monoclinic hafnium oxide, P substituting for O, 3-fold Hf-coordinated O site, mean distance 2.08 Å, total magnetic moment 0 μB for q = +3 and 1 μB for q = +2, metastable configuration for q = +3 by DD-r2SCAN (remark: it has rearranged away from the named sites; one charge is never the lowest (negative U); such values missed their lab check) -> relaxation energy in charge state +3, from the equilibrium geometry of charge state +2 2.22 eV, relaxation energy in charge state +2, from the equilibrium geometry of charge state +3 1.55 eV